[r2SCAN+rVV10] alpha-cristobalite SiO₂ (101) surface carrying 4.9 × 10¹⁴ single silanols/cm², band of the O-H stretch of hydrogen-bonded OH bonded to Si (the higher in wavenumber of 2 such; one mode per cell) at the reacting site after the step Hf-O-H* + GaMe3 → Hf-O-GaMe2* + CH4 (earlier: HfCl4 binds at O-H and loses Cl as HCl, then H2O replaces the grafted group's Cl with OH, releasing HCl (three times)), 1.6 nm² supercell (remark: such values missed their lab check in r2SCAN+rVV10; the product may have lower forms): harmonic frequency ω = 3440 1/cm, harmonic wavenumber after deuteration (H → D) = 2510 1/cm
[rev-vdW-DF2] hydroxylated monoclinic HfO2(-111), with 2.3 terminal OH and 2.3 bridging OH per nm², band of the O-H stretch of hydrogen-bonded OH bonded to two Hf (one mode per cell) at the reacting site before the step O-H* + AlEt3 → O-AlEt2* + C2H6, 1.3 nm² cell (remark: such values missed their lab check in r2SCAN+rVV10): harmonic frequency ω = 2949 1/cm
[rev-vdW-DF2] (110)-oriented silicon with hydrogen surface termination outside the reaction site, band of the Si-H stretch of SiH bonded to Ge and two Si (2 modes per cell) at the reacting site after the step Si2H6(g) → Si2H5* + H* (at two bonded surface atoms (bare Si and bare Ge)), 1.3 nm² supercell (remark: the product may have lower forms): mean harmonic wavenumber weighted by IR intensity = 2068 1/cm
[rev-vdW-DF2] OH-terminated amorphous InGaZnO₄ (6.9 OH nm⁻²), band of the bend of OH bonded to Ga (one mode per cell) at the reacting site before the step O-H* + SiH3(NiPr2) → O-SiH3* + HNiPr2, 1.2 nm² supercell (remark: such values missed their lab check in r2SCAN+rVV10; one small patch, and a learned potential made the glass): harmonic frequency ω = 872 1/cm
[GGA-PBEsol] β-Si₃N₄(101̄0) covered with NH₂ (4.5 nm⁻²) and NH (4.5 nm⁻²), band of the twist of NH2 bonded to Hf and Si (mixed with the wag of NH2 bonded to Hf and Si; one mode per cell) at the reacting site after the step N-H* + HfCl4 → N-HfCl3* + HCl, 1.3 nm² supercell (remark: such values missed their lab check in r2SCAN+rVV10; the product may have lower forms): harmonic frequency ω = 1092 1/cm